Computed values

r2SCAN+rVV10 gives Bi$_{3}$Ba$_{7}$O$_{2}$ (I4/mmm, No. 139) an elongation ratio of the Wulff shape of 1, an equilibrium morphology flatness of 1.1, a surface area fraction of the dominant form on the equilibrium crystal shape of 22 %, an area-weighted mean surface energy from the Wulff construction of 0.53 J/m^2, a formation energy at a particle size of 5 nm of -1.585 eV atom⁻¹ and an equilibrium crystal shape (ECS) sphericity Ψ of 0.94.
band alignment in G0W0 (on r2SCAN's bands) predicts that the (20$\bar{1}$) Zn$_{3}$BiO$_{3}$F$_{5}$ surface (P2$_{1}$/m, No. 11) has a G0W0 ionization potential of 9.49 eV and an EA (G0W0, most stable surface) of 7.01 eV.
HSE06 gives calcium selenide (P6$_{3}$/mmc, No. 194) a computed minimum vertical gap between the valence and conduction bands of 3.49 eV and a computed band gap with SOC of 2.72 eV. Experiment gives CaSe (NaCl structure, Fm-3m) a smallest direct gap of 4.9 eV (2 K, at X). Experiment gives CaSe (NaCl type, Fm-3m) a band gap of 3.85 eV (single crystal, 2 K, indirect, X conduction band to Gamma valence band).
r2SCANh gives Zn$_{7}$Cu$_{16}$GeSi$_{8}$Te$_{16}$S$_{16}$ (P2, No. 3) a total magnetic moment per atom of 0.00 μB/atom.
r2SCAN predicts that Pd$_{2}$Lu (I4/mmm, No. 139) has a cell volume per atom of 18.1 Å^3/atom.
r2SCAN predicts that the (001) α-lithium metaborate surface has a specific surface energy of 0.26 J/m^2.
r2SCAN predicts that the (112) Pt$_{6}$LaSrP$_{2}$ surface (P2/m, No. 10) has a r2SCAN E$_{ads}$(CO$_{2}$, molecular) of -0.66 eV.
r2SCAN gives SbBO$_{4}$ (I4$_{1}$/amd, No. 141) a ρ of 6.06 g/cm3 and a cohesive energy of the solid of 5.14 eV atom⁻¹.
r2SCAN predicts that Sc6Sb3N5 (P-3m1) has a ΔE$_{f}$ of -1.61 eV atom⁻¹.
r2SCAN+rVV10 predicts that Cs$_{2}$Ge$_{2}$Se$_{5}$ (P$\bar{4}$3m, No. 215) has a modulus of rigidity of 3 GPa and an E of 9 GPa.
r2SCAN+rVV10 gives cesium peroxide (Immm, No. 71) a ΔE$_{f}$ of -1.23 eV atom⁻¹. In the lab, Cs2O2 (Immm) shows a formation enthalpy of -497.87 kJ/mol (298.15 K).
HSE06 predicts that CsCu2TaS4 (Ama2) has a computed VBM–CBM gap of 3.17 eV.
r2SCAN predicts that VPaO$_{5}$ (Pba2, No. 32) has a total magnetic moment per atom of 0.00 μB/atom.
r2SCAN+rVV10 gives copper metasilicate (Pmma, No. 51) an incompressibility of 61 GPa.
r2SCAN predicts that Ir$_{2}$Si (R$\bar{3}$m, No. 166) has a total magnetic moment per atom of 0.00 μB/atom.
r2SCAN predicts that WV$_{6}$O$_{14}$ (P4$_{2}$/mnm, No. 136) has a ρ of 5.60 g/cm3, a cohesive energy of the solid of 6.22 eV atom⁻¹ and a total density of states (TDOS) at E$_{F}$ of 0.21 per eV per atom.
r2SCAN gives Ga$_{8}$Hg$_{14}$CuAg$_{8}$GdS$_{32}$ (P1, No. 1) a modulus of rigidity of 16 GPa and an E of 45 GPa.
r2SCAN gives MoHfC$_{2}$ (R3m, No. 160) a cell volume per atom of 11.4 Å^3/atom.
BEEF-vdW gives AgPd$_{6}$Ca (P4/mmm, No. 123) a ρ of 9.47 g/cm3 and a total density of states (TDOS) at E$_{F}$ of 1.19 per eV per atom.
r2SCAN predicts that the (114) Os$_{3}$Nd$_{2}$CaSi$_{9}$ surface (I4mm, No. 107) has a specific surface energy of 1.51 J/m^2.
r2SCAN predicts that the (010) surface of ScCrTa2O8 (Imm2) has a specific surface energy of 0.94 J/m^2.
r2SCAN gives Co13Ir2 (P-1) an incompressibility of 215 GPa.
r2SCAN+D4 predicts that GeTa2MoO7(AsO4)2 (P2/c) has a cell volume per atom of 12.1 Å^3/atom.
r2SCAN gives Ba10(O2)(PO4)6 (P-3) a ρ of 4.76 g/cm3, an energy relative to competing phases of 14 meV per atom and a cohesive energy of the solid of 5.79 eV atom⁻¹.
r2SCAN+D4 gives tetragonal bismuth oxybromide (P4/nmm, No. 129) a ΔE$_{f}$ of -1.28 eV atom⁻¹. When it is measured, the formation enthalpy is -1.03 eV/atom.
r2SCAN gives Ti6TaPd9 (Fmmm) (metal: Li) a reduction potential vs. Li of 0.20 V and a specific capacity for the first step of reduction by lithium of 15 mAh/g.
r2SCAN predicts that the (11$\bar{2}$1) WNb$_{2}$C$_{3}$ surface (P$\bar{6}$2m, No. 189) has a specific surface energy of 2.87 J/m^2.
r2SCAN+rVV10 predicts that Ba5Sb4Te3 (P-3m1) has an energy relative to competing phases of 56 meV per atom and a total density of states (TDOS) at E$_{F}$ of 0.09 per eV per atom.
r2SCAN predicts that the (10$\bar{1}$0) TaAlN$_{2}$ surface (P6$_{3}$/mmc, No. 194) has a specific surface energy of 2.54 J/m^2.
r2SCAN predicts that Mg6Cd4Ti8O9 (P-3m1) has a ρ of 5.53 g/cm3, an energy relative to competing phases of 33 meV per atom, a cohesive energy of the solid of 4.84 eV atom⁻¹ and a total density of states (TDOS) at E$_{F}$ of 0.24 per eV per atom.
r2SCAN predicts that the (133) Ni$_{2}$Ta$_{3}$Hf surface (Fmm2, No. 42) (spin polarization neglected) has a specific surface energy of 2.79 J/m^2.
r2SCAN predicts that Ti$_{4}$In$_{2}$Sc$_{3}$Mn$_{2}$N$_{8}$ (P$\bar{3}$m1, No. 164) has a ρ of 5.76 g/cm3, an energy relative to competing phases of 27 meV per atom, a cohesive energy of the solid of 5.79 eV atom⁻¹ and a total density of states (TDOS) at E$_{F}$ of 0.34 per eV per atom.